Sr2AuP (R3m) by AM05 (remark: doubtful: it includes the strain energy of another functional's geometry) -> E<sub>form</sub> -0.79 eV/atom
ordered PbGe<sub>0.5</sub>Si<sub>3.5</sub> (Imm2) by PET-OMAD-S (machine-learned potential) -> E<sub>form</sub> 0.23 eV/atom
Ti2InAl (I-4m2) by SCAN -> E<sub>form</sub> -0.32 eV/atom
AgRhPt<sub>2</sub>Al<sub>4</sub> (P4mm) by GGA-PBEsol -> E<sub>form</sub> -0.76 eV/atom
ScInO<sub>3</sub> (Pna2<sub>1</sub>) by MACE-MPA-0+D3(BJ) (machine-learned potential) -> E<sub>form</sub> -2.74 eV/atom
Li2PbGeCl6 (R3) by r²SCAN -> E<sub>form</sub> -1.49 eV/atom
Ti<sub>4</sub>NiCu (P4/mmm) by LDA -> E<sub>form</sub> -0.23 eV/atom
SrAg<sub>2</sub>GaS<sub>4</sub> (I-42m) by WC (remark: doubtful: it includes the strain energy of another functional's geometry) -> E<sub>form</sub> -0.82 eV/atom
Sn<sub>3</sub>S<sub>5</sub>Te (P3m1) by r2SCAN+rVV10 -> E<sub>form</sub> -0.48 eV/atom
L11 PdAg (R-3m) by PET-MAD-S 1.6 (machine-learned potential) -> E<sub>form</sub> -0.05 eV/atom
LaSc<sub>2</sub>F<sub>3</sub>At<sub>6</sub> (Cm) by rVV10 -> E<sub>form</sub> -2.13 eV/atom
Pb<sub>3</sub>ZnSe<sub>4</sub> (I-42m) by r²SCAN -> E<sub>form</sub> -0.49 eV/atom
In2GaAl3P6 (P31m) by WC (remark: doubtful: it includes the strain energy of another functional's geometry) -> E<sub>form</sub> -0.41 eV/atom
Pt4AlGa3 (Im-3m) by PET-OMat-S (machine-learned potential) -> E<sub>form</sub> -0.58 eV/atom
TmAgSe<sub>2</sub> (P-42<sub>1</sub>m) by GGA-PBEsol -> E<sub>form</sub> -1.08 eV/atom
Mg<sub>5</sub>PdAl (P4/mmm) by r2SCAN-L -> E<sub>form</sub> -0.22 eV/atom